With r²SCAN+rVV10, we obtain for the (101) surface of tetragonal Mn4FeNi5 (#123) (thickness t = 10.7 Å) (remark: doubtful) a spin polarisation near the Fermi level of -21.28 %.
Calculations on a sheet of VSnS2Se2 (Pm) (2 layers) with LDA (remark: doubtful) yield a spin polarisation near the Fermi level of 52.08 %.
With LDA, we obtain for an atomically thin sheet of hexagonal Fe2Ga2S5 (#194) (layer count 1) (remark: not the ground state) a spin polarisation near the Fermi level of -65.88 % and a largest local spin magnetic moment μ_spin of 3.148 Bohr magnetons.
With HSE06, we obtain for the (11-20) surface of hexagonal IrCo2 (#187) (thickness t = 7.8 Å) (remark: not the ground state; doubtful: the run may have ended in a false, metastable or unconverged electronic or spin state) a spin polarisation near the Fermi level of -27.26 % and a largest local spin magnetic moment μ_spin of 2.363 Bohr magnetons.
Calculations on a Cu substitutional on Mn (site 3 of 3) in tetragonal La2Mn3RhP4 (#115) (1 out of 9) with WC (remark: doubtful: the result may owe much to the strain of another method's geometry) yield a spin polarisation near the Fermi level of -1.38 % and a largest local spin magnetic moment μ_spin of 2.379 Bohr magnetons.
With r²SCAN, we obtain for the (010) surface of CrGa2Sb2 (Ibam) (11.7 Å film) (remark: doubtful) a spin polarisation near the Fermi level of -57.50 %.
With r²SCAN, we obtain for a Mo substitutional on Bi in tetragonal Ca2BiO4 (#141) (1 out of 4) a spin polarisation near the Fermi level of -41.09 % and a largest local spin magnetic moment μ_spin of 0.114 Bohr magnetons.
Calculations on orthorhombic Ta2WVS8 (#25) with r²SCAN+D3(BJ)-ATM (remark: doubtful) yield a spin polarisation near the Fermi level of -20.53 %.